Calculated properties

* aqueous-phase reaction between HF and Al(OH)2(SbH2)(H2O) forming AlF(OH)2(H2O) and SbH3, 1 molar in pure water, molecules treated as undissociated, explicit solvent omitted: LC-ωPBE-D3(BJ)/SMD//B3LYP-D4 (remark: checked against only a few measurements; the continuum hydrates HF too weakly) ΔG at 25 °C -134.8 kJ/mol